With OFR2, we obtain for Ga3Cu3Pd in #176 (remark: doubtful: it includes the strain energy of another functional's geometry) a formation enthalpy of -0.2 eV atom⁻¹.
With DFT-LDA, we obtain for PdRuZr2 in #123 an average DOS within approximately ±0.4 eV of the Fermi level of 0.876 states/eV per atom.
Calculations on Ir6Co2Rh in #71 with GGA-PBEsol yield a crystal density of 19.23 g/cm^3, an average nearest-neighbor distance of 2.621 angstrom, a unit-cell parameter a of 3.735 angstrom, a b of 7.926 angstrom, a cell length c of 8.017 angstrom and an average distance d_avg from Co to the 12 nearest atoms of 2.643 angstrom.
With HSE, we obtain for the MoCuO4-III (010) surface in #2 (slab thickness = 14.5 Å) (remark: not the ground state) a calculated VBM–CBM gap of 2.9 eV.
Calculations on neutral interstitial carbon in NbZrGe2Sb2 in #99 (24-atom host supercell, chemical potentials taken from the elemental phases) with r²SCAN yield a formation energy E_f of 2.3 eV.
With SOGGA, we obtain for magnesium at the platinum position in fluorite-type Al2Pt in #225 (1 of 8 replaced) (remark: doubtful: it includes the strain energy of another functional's geometry) a substitutional energy of 3.8 eV.
Calculations on a neutral Cr vacancy in CuGaCr4S8 in F-43m (28-atom cell) with r²SCAN (remark: not the ground state) yield a mean outward relaxation of the nearest neighbours around the defect of 0.049 angstrom and a maximum atomic displacement in the host lattice of 0.197 angstrom.
With GGA-PBEsol, we obtain for Ir2Si in #62 a formation enthalpy of -0.5 eV atom⁻¹.